Compound & Symmetry & Functional & Remark & Formation energy [eV/atom] \\
\hline
orthorhombic AgCo$_3$Cu$_3$ & Imm2, No. 44 & PET-OMat-S (machine-learned potential) & - & 0.18 \\
tetragonal Nb$_2$Pb$_4$Sb$_4$TaV & I4mm, No. 107 & PBEsol & - & 0.24 \\
IrPtAg3Al5 & P4mm & HSE06 & doubtful: it includes the strain energy of another functional's geometry & -0.45 \\
tetragonal CuIn$_6$NiPd$_4$ & I4/mmm, No. 139 & PBEsol & - & -0.36 \\
trigonal Ga$_3$InP$_4$ & P3m1, No. 156 & rev-vdW-DF2 & - & -0.32 \\
monoclinic Fe$_3$MnNiPt & Pm, No. 6 & PBEsol & - & 0.03 \\
CuSiBiS & R3m & vdW-DF2 & - & -0.13 \\
trigonal F$_6$H$_8$N$_2$Ti & P$\bar{3}$m1, No. 164 & SevenNet-l3i5+D3(BJ) (machine-learned potential) & - & -1.74 \\
ScAlPAs & Cm & SCAN+rVV10 & - & -0.84 \\
monoclinic Cd$_3$HgSSe$_3$ & Pm, No. 6 & PBEsol & - & -0.47 \\
tetragonal CdS$_5$Sn$_4$ & I4/mmm, No. 139 & PBEsol & - & -0.46 \\
trigonal Br$_6$HfLi$_2$ & P$\bar{3}$1m, No. 162 & MACE-MPA-0+D3(BJ) (machine-learned potential) & - & -1.80 \\
PtMo2Se4Te2 & P-6m2 & r2SCAN+D3(BJ) & - & -0.45 \\
rhombohedral CoMoW$_2$ & R$\bar{3}$m, No. 166 & BEEF-vdW & doubtful: it includes the strain energy of another functional's geometry & 0.38 \\
hexagonal AgCd$_3$CuY$_3$Zn & P$\bar{6}$, No. 174 & PBEsol & - & -0.37 \\
tetragonal SiY$_2$Zn & P4/mmm, No. 123 & TM & doubtful: it includes the strain energy of another functional's geometry & -0.53 \\